Calculated properties

electron-induced dipolar dissociation of gaseous Ni(O<sub>2</sub>CH)<sub>2</sub> into Ni(O<sub>2</sub>CH)⁺ and O<sub>2</sub>CH⁻; B2GP-PLYP-D3(BJ)//ωB97X-D3(BJ) (remark: not checked against measurements; a ground state's spin is unsure); thermochemical threshold at 0 K 9.05 eV
Ta(NMe2)5 adsorbed on a free sheet of graphene, molecularly adsorbed at 0.77 per nm²; r2SCAN+rVV10 (remark: not checked against measurements); ΔE<sub>ads</sub> (negative means binding) -0.73 eV
O at an interstitial site in low-density amorphous InGaZnO<sub>4</sub>, ρ = 5.53 g cm⁻³, site hosting a peroxo group at defect charge 0, one O neighboring Zn at 1.96 Å and In at 2.13 Å, its partner three In at 2.18, 2.24 and 2.33 Å, Fermi level at the bottom of the conduction band, with respect to 1/2 O<sub>2</sub>; DD-PBE0 (remark: a learned potential made the glass; not checked against measurements, and a related check on crystals missed; one site in one model; includes a lasting rearrangement of the glass); energy required to form the defect in charge state -2 -1.79 eV
non-crystalline Ga-Zn oxide of metal composition Ga:Zn = 1:1, Zn atom (neighbours O at 1.92, 1.94, 2.08 and 2.30 Å; nearest metal Ga at 2.79 Å; 5.45 Å from the defect) at an O vacancy holding one H (charge 0; as H on metal; the missing O was bonded to 2 Ga and 1 Zn; nearest metals Zn at 1.8 Å, Ga at 1.9 Å, Zn at 2.5 Å, Ga at 2.8 Å and Ga at 3.3 Å); HSE06 on r2SCAN geometries (remark: a learned potential made the glass; this form is never the stable one in HSE06); integrated s spin density within the atom's PAW sphere 0.005 electrons; p contribution to the atom's net spin in its projector augmented-wave (PAW) sphere 0.014 electrons; atomic d spin population ρ<sub>d</sub> within the PAW radius 0.026 electrons
gas-phase reaction SiH3OCH(CH3)2 → CH3CHCH2 + SiH3OH; transition-state theory on ωB97M(2)//PBE0-D3(BJ) with Lindemann falloff (remark: the same calculation in ωB97M-V missed its lab check on main-group rates); log10 of the rate coefficient in s⁻¹ at 300 °C with N<sub>2</sub> as bath gas at 100 Pa -9.6
a-SiO<sub>2</sub> with a surface OH coverage of 4.1 per nm², reaction O-H* + Ta(NtBu)(NMe2)3 → O-Ta(NtBu)(NMe2)2* + HNMe2 (Ta(NtBu)(NMe2)3 = (tert-butylimido)tris(dimethylamido)tantalum), 1.45 nm² supercell, gas pressure 10 Pa; transition-state theory on r2SCAN+rVV10 (remark: not checked against measurements; one patch of a glass that a learned potential made; the slab has a lower form); −k<sub>B</sub> d ln k<sub>des</sub>/d(1/T) of the gaseous product at 250 °C 0.66 eV; log10 of the prefactor of desorption of the gaseous product in s⁻¹ at 250 °C 18.3; 250 °C desorption rate constant of the gaseous product, as log10(k/s⁻¹) 11.9
the reaction AlH3(N(CH3)3)* → AlH2(N(CH3)3)* + H* on Mo(110); optB88-vdW//rev-vdW-DF2 (remark: the same calculation in rev-vdW-DF2 missed its lab check; it probably has a faster way to split); barrier height from the adsorbed reactant to the transition state 0.10 eV; E<sub>TS</sub> − E(gas-phase reactant) -3.33 eV
amorphous MoO<sub>3</sub> with an OH density of 4.1 nm⁻², as a model of native Mo oxide, reaction O-[C6H11]* + HfCl4 → O-HfCl3* + [C6H11]Cl at a full inhibitor layer of 3-hexyne (bound by hexyne + H* → C6H11*; 2.7 per nm²), 1.46 nm² supercell, gas pressure 10 Pa; transition-state theory on optB88-vdW//r2SCAN+rVV10 (remark: not checked against measurements; from a constrained structure, not a true saddle; its electronic state is in doubt; one patch of a glass that a learned potential made; other bonds change too; with estimated vibrations); lg(r<sub>net</sub> / s⁻¹) per site, competing pathways excluded, T = 150 °C 1.5; lg(r<sub>net</sub> / s⁻¹) per site, competing pathways excluded, T = 250 °C 1.2; lg(r<sub>net</sub> / s⁻¹) per site, competing pathways excluded, T = 350 °C 0.9
decomposition of surface-bound CH<sub>3</sub>C(C)C(C)CH<sub>3</sub> to surface-bound CH<sub>3</sub>C(C)C(C)CH<sub>2</sub> and hydrogen adatom on Ru(0001); harmonic transition-state theory on optB88-vdW//rev-vdW-DF2 (remark: the same calculation in rev-vdW-DF2 missed its lab check on barriers); log10 k<sub>f</sub>(200 °C) in s⁻¹ 5.0; log10 k<sub>f</sub>(300 °C) in s⁻¹ 6.4; log10 k<sub>f</sub>(400 °C) in s⁻¹ 7.4; log10(k<sub>rev</sub>/s⁻¹) at 300 °C, per site at unit coverages 6.0
dimolybdenum nitride (Mo<sub>2</sub>N) in I4<sub>1</sub>/amd, #141, vacancy-mediated migration of Co, on the Mo sublattice, in a pair with one Mo vacancy; r²SCAN (remark: not checked against measurements; the host's order may not be its lowest; the perfect host can distort, which makes this less sure; a lower path may be missing; activation energies built on it missed their lab check); migration energy for three-dimensional diffusion 2.58 eV; highest saddle-point energy for solute jumps, relative to the most stable solute–vacancy pair 1.05 eV
the gas-phase reaction SiEt2 → SiEt + Et; ωB97M(2)//PBE0-D3(BJ); enthalpy of bond dissociation at 298 K 299.4 kJ mol⁻¹
a-Si<sub>3</sub>N<sub>4</sub> with 4.3 NH<sub>2</sub>/nm² and 4.3 NH/nm², reaction RuO4 → RuO4* (in which the surface's Si-N bond parts) at a full inhibitor layer of 1,2,4-triazole (bound by triazole + NH2* → C2H2N3* + NH3; 3.4 per nm²), 1.16 nm² supercell; optB88-vdW//r2SCAN+rVV10 (remark: not checked against measurements; a structure isn't fully relaxed; from a constrained structure, not a true saddle; its edge-sharing tetrahedra may be unusually reactive; one patch of a glass that a learned potential made; the slab has a lower form); transition-state energy relative to the separated reactants 2.71 eV; activation energy E<sub>a</sub> referenced to the adsorbed state 3.39 eV; ΔE<sub>TS</sub>, inhibited minus uninhibited surface, each at its best site 2.53 eV
pair of neutral Be and Rb atoms in vacuum, b = 0 trajectory on the lowest electronic state found, as a function of relative translational energy; scalar-relativistic LDA (remark: not checked against measurements); minimum internuclear distance at a collision energy of 1 eV 2.277 Å; minimum internuclear distance at a collision energy of 3 eV 1.860 Å; minimum internuclear distance at a collision energy of 10 eV 1.400 Å; minimum internuclear distance at a collision energy of 30 eV 1.089 Å; minimum internuclear distance at a collision energy of 100 eV 0.781 Å; minimum internuclear distance at a collision energy of 300 eV 0.537 Å
adlayer of TiCp on Si-terminated TiSi(210) (axes b < c < a), surface cell area 1.95 nm²; RPBE//rev-vdW-DF2 (remark: not checked against measurements); mean energy of formation per adsorbate from Ti(s), CH<sub>4</sub>(g) and H<sub>2</sub>(g) at 3.6 per nm² 5.85 eV
reactant complex of the gas-phase protolysis Ru(EtCp)2 + HCOOH → Ru(EtCp)(HCOO) + EtCpH, singlet; EtCpH: 1-ethylcyclopentadiene; PBE0-D3(BJ)//ωB97X-D3(BJ) (remark: not checked against measurements); relative enthalpy ΔH at 298 K (isolated reactants taken as zero) -32.0 kJ mol⁻¹
GaRhLi<sub>2</sub> in F-43m, #216, r2SCAN-relaxed structure; r²SCAN; specific Sharvin conductance, (001) plane 0.809 ×10¹⁵ S/m²; specific Sharvin conductance, (110) plane 0.765 ×10¹⁵ S/m²; specific Sharvin conductance, (111) plane 0.766 ×10¹⁵ S/m²
a single Ir adatom at an A step (with a square microfacet), with Ru in every second site of its edge, of Ir(111); transition-state theory on RPBE with PBEsol's prefactor (remark: the same calculation in r2SCAN+rVV10 missed its lab check on barriers; the added element's arrangement is assumed); intralayer hop rate per path on the terrace, 25 °C 13000 s⁻¹; intralayer hop rate per path on the terrace, 100 °C 630000 s⁻¹; intralayer hop rate per path on the terrace, 250 °C 5.2e+07 s⁻¹; intralayer hop rate per path on the terrace, 400 °C 5.9e+08 s⁻¹
gas-phase reaction Si(CH3)2(N(CH3)2)2 + Si(NH2)4 → Si(CH3)2(NH2)(N(CH3)2) + Si(NH2)3(N(CH3)2), second reactant: a molecular model of an amino group; surface modeled: silicon nitride; transition-state theory with Eckart tunneling on ωB97M-V//ωB97X-D3(BJ) (remark: not checked against measurements; one step's saddle wasn't found in DFT); common logarithm of the limiting high-pressure reaction probability per collision at 100 °C -23.2; common logarithm of the limiting high-pressure reaction probability per collision at 200 °C -19.9; common logarithm of the limiting high-pressure reaction probability per collision at 300 °C -17.7; common logarithm of the limiting high-pressure reaction probability per collision at 400 °C -16.1
antiparallel bilayer of H-WTe2 on H-MoTe2 sliding from AbA BaB to AbA CbC stacking, stacking order: bottom → top, anions: uppercase, in-plane lattices: strained to match; LDA (remark: not checked against measurements); peak shear stress τ<sub>peak</sub> for interlayer slip from AbA BaB stacking 1118 MPa
interstitially incorporated Al in amorphous Y<sub>2</sub>O<sub>3</sub>, net charge +1, mean of per-cell minimum-energy sites; r²SCAN (remark: a learned potential made the glass; charge or spin leaves the guest in some cells); Bader charge of Al 2.00 e; M<sub>tot</sub> 0 μ_B
pair of neutral Na and Tl atoms in vacuum, CM-frame energies, classical scattering off the repulsive wall of the lowest electronic state found; scalar-relativistic MP2 (remark: not checked against measurements); momentum-transport cross section for collisions at 100 eV 3.95 Å²
single Ge_Si defect in the first atomic layer of Ni/Si-terminated NiSi(111), indexed with b < a < c; rev-vdW-DF2 (remark: this method missed its lab check on pure metals); ΔE<sub>sub</sub> (Ge from Ge(s), Si to Si(s)) -0.16 eV; energy change on moving the impurity to this site from an equivalent site 4.9 Å below the surface -0.62 eV
aqueous-phase reaction of Y(OH)<sub>2</sub>(OSi(OH)<sub>3</sub>)(H<sub>2</sub>O) with H<sub>2</sub>O to give Si(OH)<sub>4</sub> and Y(OH)<sub>3</sub>(H<sub>2</sub>O), 1 M in pure H2O, no dissociation, no explicit solvent waters; DLPNO-CCSD(T)/CBS//B3LYP-D4 plus ωB97M-V/SMD solvation (remark: checked against only a few measurements); reaction Gibbs energy Δ<sub>r</sub>G at 25 °C 27.6 kJ mol⁻¹
bare TiN(100), reaction [C4H9S]* + MoO2Br2 → Br* + [C4H9S]MoO2Br* at a full inhibitor layer of butanethiol (bound by BuSH → C4H9S* + ½ H2; 5.6 per nm²), less one molecule per cell,, 1.78 nm² cell, gas at 10 Pa; transition-state theory on r2SCAN+rVV10 (remark: not checked against measurements; a higher saddle may lie on the way; from a constrained structure, not a true saddle; in the adsorbed product the ligand only bridges to the surface; its electronic state is in doubt; other bonds change too; the product can fall back, so it assumes a further step that takes 1 s; the reference layer relaxed to a lower form; the top may be a constrained point on the way into the layer; with estimated vibrations); lg(r<sub>net</sub> / s⁻¹) per site, competing pathways excluded, T = 250 °C 0.4; lg(r<sub>net</sub> / s⁻¹) per site, competing pathways excluded, T = 400 °C 0.0; lg(r<sub>net</sub> / s⁻¹) per site, competing pathways excluded, T = 550 °C -1.5